compound	space group	theory	Re(ε) at 633 nm	imaginary part of the dielectric function at 633 nm
ErZn3	Pnma, #62	r2SCAN	-2.9	20
CuZn3	P63/mmc, #194	r2SCAN	6.2	12
MgHfPt6	P4/mmm	r2SCAN	12	27
Y2PdPt	P21/m	r2SCAN	-0.14	13